Computed values

compound	space group	functional	result
(301) Mo3B2 surface	P4/mbm	r2SCAN	surface energy 3.11 J/m^2
RbY21Ni14Si14Cl14	P-3	r²SCAN+rVV10	E_form -1.42 eV atom⁻¹